Calculations on a surface Ge atom (bonded to H and 2 Ge, and to N of the adsorbate; level with the adsorbate-free surface's top heavy atom) beside reacted NF3 (split into F2N (on Ge) and F (on Ge)) on hydrogen-passivated Ge(100)-2×1 surface with a single H on every dimer atom (areal coverage of 0.78 per square nanometer) with r²SCAN+rVV10 (remark: other products may be lower) yield a germanium–hydrogen bond length of 1.55 angstrom, an internuclear distance of the germanium-germanium bond of 2.43 angstrom and a Ge(surface)-N(adsorbate) bond distance of 1.98 angstrom.